First-principles data

Calculations on the reaction Ru(tmm)(CO)3 → Ru(tmm)(CO)2* + CO (Ru(tmm)(CO)3 = tricarbonyl(trimethylenemethane)ruthenium) on H-terminated Si(100)-(2×1), one H per surface dimer atom (1.18 nm² cell) with optB88-vdW//r2SCAN+rVV10 (remark: not checked against measurements) yield a reaction energy (from the separated reactants to the adsorbed products) of 0.24 eV, a reaction energy (from the separated reactants to the separated products) of 0.48 eV and a desorption energy of the gaseous product of 0.24 eV.